Simulation summary

Calculations on a neutral Se atom on As's site in clean GaAs(001)-c(4×4)β (1.28 nm² cell) with HSE06-D3(BJ)//r2SCAN+rVV10 (remark: r2SCAN+rVV10 missed its lab check; may include the trapping of the dopant's carrier; the dopant has lost some of that site's bonds) yield a segregation energy from the eighth atomic layer to the second atomic layer (a fourfold site next to two anions) (negative if favourable) of -0.39 eV and a segregation energy from the eighth atomic layer to the second atomic layer (a threefold site next to one anion) (negative if favourable) of -0.98 eV.